LDA run on Sn4Cu3Au [#12] (remark: doubtful: it includes the strain energy of another functional's geometry) finished: ΔEf = -0.08 eV per atom
PBE+U run on WEuLuC2 [#62] finished: ΔEf = -0.03 eV per atom
PET-OMat-S (machine-learned potential) run on Nb3Mo3CN5 [#99] finished: ΔEf = -0.59 eV per atom
PBE+D4 run on K2AuGaCl6 [Fm-3m] (remark: doubtful: it includes the strain energy of another functional's geometry) finished: ΔEf = -1.30 eV per atom
LDA run on Sr4SiIBr3 [#215] finished: ΔEf = -1.45 eV per atom
LDA run on AlIn2PSb2 [#44] (remark: doubtful: it includes the strain energy of another functional's geometry) finished: ΔEf = -0.15 eV per atom
SevenNet-0 (machine-learned potential) run on CuPdLi [#74] finished: ΔEf = -0.26 eV per atom
PBE+U run on Cr4In2O9 [#55] finished: ΔEf = -1.96 eV per atom
GGA-PBEsol run on Zr2LaKO6 [#25] finished: ΔEf = -3.28 eV per atom
PBE+U run on FeNiAgF6 [#102] finished: ΔEf = -2.20 eV per atom
GGA-PBE run on Ga3AlN2Sb2 [#8] (remark: doubtful: it includes the strain energy of another functional's geometry) finished: ΔEf = -0.11 eV per atom
r²SCAN run on inverse spinel Cd2SnO4 [Imma] (remark: doubtful: it includes the strain energy of another functional's geometry) finished: ΔEf = -1.55 eV per atom